| Formula | Symmetry | Case | Functional | Result |
|---|---|---|---|---|
| ordered TiSi₀.₇₅Ge₀.₂₅ | Cmmm, no. 65 | under +1.2% shear between [010] and [001] | PET-MAD-S 1.6 (machine-learned potential) | E(ε) − E(0) 0.166 meV per atom; σ_shear 0.171 GPa |
| ordered W₀.₅Mo₀.₅S₂ | R3m, no. 160 | under biaxial strain of +3% in the (0001) plane, other dimensions fixed | PET-OMat-S+D3(BJ) (machine-learned potential) | E(ε) − E(0) 26.16 meV per atom; mean in-plane stress σ∥ (positive = tensile) 7.585 GPa |